Computed values

crystal	space group	functional	bandwidth of hyperbolic dispersion [eV]	interband ε2 averaged over 800–2500 nm
Sc6Zn2Ga	Immm	r2SCAN	0.00	40
Pd3PtAg2	P2_1/m	r2SCAN	0.00	45
Ti5PdPt2	P-4m2	r2SCAN	0.00	53
Pd3GaSn2	Cmcm	r2SCAN	0.00	35